DFT results

With r²SCAN, we obtain for a dilute Zr solute in B19 MoIr (Pmma) an E_sol(Zr_Mo) of -0.62 eV, a solution energy of Zr on the Mo site at saturation of 0.92 eV and a misfit volume of substitutional zirconium on the molybdenum sublattice of 5.5 Å^3.